First-principles data

With AM05, we obtain for SnGaMg₅ (P4/mmm, tetragonal) (remark: doubtful) a DOS within ~0.4 eV of E_F of 0.288 states/eV per atom.
Calculations on a neutral antimony vacancy in Cd₂KCsSb₂ (P3̄m1, trigonal) (24-atom cell) with DFT (PBEsol) (remark: doubtful) yield a total magnetic moment per cell of 0.333 μB and a maximum site-projected spin moment of 0.023 μB.
With DFT (PBEsol), we obtain for a neutral iron vacancy in AlZnFe₂ (I4/mmm, tetragonal) (36-atom cell) a DOS within ~0.4 eV of E_F of 0.727 states/eV per atom, a spin polarization near E_F of -53.84 %, a total magnetic moment per cell of 34.18 μB and a maximum site-projected spin moment of 2.222 μB.
Calculations on Pt₂W (Cmcm, orthorhombic) with r2SCAN+SOC yield a DOS within ~0.2 eV of E_F of 0.409 states/eV per atom.